Relaxed structures from a DFT study of the gas-phase protolysis RuOClF3 + HCl → RuOCl2F2 + HF

They can include metastable forms and fragments. Learned potentials proposed many of the starting structures.

A free molecule (2 Cl, 2 F, 1 O and 1 Ru atoms, singlet), relaxed in ωB97X-D3(BJ):
6
pbc="F F F"
Ru -0.125 0.154 0.053
Cl 0.553 -0.196 -2.026
Cl -0.746 -1.972 0.064
F 0.377 -0.198 1.794
F 1.394 1.197 0.153
O -1.454 1.016 -0.037
